{"formula": "rhombohedral aluminium trifluoride", "case": "substitutional selenium on the fluorine site", "xc": "HSE06", "distance from the Se atom to its nearest neighbour, F (charge +1) [Å]": 2.08, "displacement of the Se atom from the lattice site (charge +1) [Å]": 1.04, "distance from the Se atom to its nearest neighbour, Al (charge 0) [Å]": 2.30, "displacement of the Se atom from the lattice site (charge 0) [Å]": 0.84, "distance from the Se atom to its nearest neighbour, Al (charge -1) [Å]": 2.24, "displacement of the Se atom from the lattice site (charge -1) [Å]": 0.86}